Calculated properties

At the r2SCAN with semicore states level, an O atom (bonded to 3 In and 1 Zn at 2.02 to 2.22 Å) in low-density a-InGaZnO4 model with ρ = 5.24 g·cm⁻³ (defect-free, quenched sample 2) (remark: such values missed their lab check; a learned potential made the glass) shows a quadrupole coupling C_Q of ¹⁷O of 1.81 MHz.
At the HSE06 on r2SCAN geometries level, an O atom (bonded to 1 In and 3 Zn; 3.22 Å from the defect) at an O vacancy holding one H (charge -1; as H on metal; the missing O was bonded to 1 In, 1 Ga and 1 Zn; nearest metals Ga at 2.1 Å, Zn at 2.3 Å, Zn at 3.1 Å, In at 3.4 Å and Zn at 3.5 Å) in amorphous oxide with a metal composition of In:Ga:Zn = 1:3:6 (remark: such values missed their lab check; a learned potential made the glass; it may ionize in a larger cell; metals trap two of the electrons, and in HSE06 such forms are almost never as stable as charge +1) shows a quadrupole coupling C_Q of ¹⁷O of 2.65 MHz.